native cobalt oxide, modelled as wurtzite CoO(0001) with 5.7 bridging OH/nm², reaction Ru(tmm)(CO)3 → C7H5O3Ru* + H* (by C-H scission, and then H2O leaves to the gas; Ru(tmm)(CO)3 = tricarbonyl(trimethylenemethane)ruthenium) at a full inhibitor layer of ethanol (bound by EtOH + OH* → C2H5O* + H2O; 5.7 per nm²), less one molecule per cell,, in-plane cell area 1.40 nm², pressure of the gas 10 Pa
functional: transition-state theory on r2SCAN+rVV10
remark: not checked against measurements; from a constrained structure, not a true saddle; the inhibitors move aside, over an unknown barrier; with estimated vibrations
Arrhenius Ea of the reaction from the adsorbed state at 250 °C: 2.01 eV
log₁₀ of the Arrhenius prefactor for the surface reaction starting from the adsorbed state, in s⁻¹, at 250 °C: 12.9
lg(k/s⁻¹) for the reaction starting from the adsorbed state, 250 °C: -6.5
log10 of the fraction of impinging molecules that react at 250 °C: -21.1

methyl-terminated amorphous SiO2 with residual OH (2.8 Si-CH3 and 1.4 OH per nm²), a model of SiOCH, reaction [C7H17NO2Si]H* + Ru(EtCp)2 → [C7H17NO2Si]Ru(EtCp)* + EtCpH (Ru(EtCp)2 = bis(ethylcyclopentadienyl)ruthenium) at a full inhibitor layer of (3-aminopropyl)triethoxysilane (bound by APTES + H* → SiC7H18NO2* + C2H6O; 0.7 per nm²), in-plane cell area 1.45 nm², pressure of the gas 10 Pa
functional: transition-state theory on rev-vdW-DF2//r2SCAN+rVV10
remark: not checked against measurements; an unconfirmed saddle; one patch of a glass that a learned potential made; the slab may have a lower form; with estimated vibrations
Arrhenius Ea of the reaction from the adsorbed state at 250 °C: 1.98 eV
lg(k/s⁻¹) for the reaction starting from the adsorbed state, 250 °C: -5.9
log10 of the fraction of impinging molecules that react at 250 °C: -20.5

bare Cu(110), reaction Ru(tmm)(CO)3 → Ru(tmm)(CO)2* + CO* (Ru(tmm)(CO)3 = tricarbonyl(trimethylenemethane)ruthenium) at a full inhibitor layer of aniline (bound by aniline → C6H6N* + ½ H2; 3.7 per nm²), less one molecule per cell,, 1.08 nm² cell, gas at 10 Pa
functional: transition-state theory on r2SCAN+rVV10
remark: not checked against measurements; the inhibitors move aside, over an unknown barrier; the top may be a constrained point on the way into the layer; with estimated vibrations
Arrhenius Ea of the reaction from the adsorbed state at 250 °C: 0.61 eV
log₁₀ of the Arrhenius prefactor for the surface reaction starting from the adsorbed state, in s⁻¹, at 250 °C: 12.5
lg(k/s⁻¹) for the reaction starting from the adsorbed state, 250 °C: 6.7
log10(k_rev/s⁻¹) at 250 °C: 8.1
log10 of the forward rate per site in s⁻¹ at 250 °C, ignoring the reverse reaction: 0.0

OH-terminated monoclinic HfO2(-111) (2.3 terminal and 2.3 bridging OH nm⁻²), reaction [C6H6N]* + HfCl4 → Cl* + [C6H6N]HfCl3 at a full inhibitor layer of aniline (bound by aniline + OH* → C6H6N* + H2O; 4.6 per nm²), less one molecule per cell,, in-plane cell area 1.31 nm², pressure of the gas 10 Pa
functional: transition-state theory on rev-vdW-DF2//r2SCAN+rVV10
remark: not checked against measurements; from a constrained structure, not a true saddle; the top may be a constrained point on the way into the layer; with estimated vibrations
Arrhenius Ea of the reaction from the adsorbed state at 250 °C: 0.66 eV
lg(k/s⁻¹) for the reaction starting from the adsorbed state, 250 °C: 6.8
log10(k_rev/s⁻¹) at 250 °C: 8.9
log10 of the fraction of impinging molecules that react at 250 °C: -7.3